| Formula | Space group | Theory | Correction by diffusion Monte Carlo to the cohesive energy [eV per atom] |
|---|---|---|---|
| alpha-aluminium arsenate | - | diffusion Monte Carlo on cohesion (with LDA's fixed nodes, against r2SCAN) | 0.08 |
| Mg3ZrB6O14 | #8 | diffusion Monte Carlo on cohesion (with LDA's fixed nodes, against r2SCAN) | -0.05 |
| Zr(HPO4)F2 | #2 | diffusion Monte Carlo on cohesion (with LDA's fixed nodes, against r2SCAN+rVV10) | -0.09 |
| Be3ScN3 | P63/mmc | diffusion Monte Carlo on cohesion (with LDA's fixed nodes, against r2SCAN) | -0.19 |
| Cs2SiSb2 | #72 | diffusion Monte Carlo on cohesion (with LDA's fixed nodes, against r2SCAN) | 0.02 |
| SiBAsO6 | #1 | diffusion Monte Carlo on cohesion (with LDA's fixed nodes, against r2SCAN+rVV10) | -0.04 |
| SiNCl | #29 | diffusion Monte Carlo on cohesion (with LDA's fixed nodes, against r2SCAN) | 0.05 |
| CrVO4-type aluminium phosphate | - | diffusion Monte Carlo on cohesion (with LDA's fixed nodes, against r2SCAN) | -0.02 |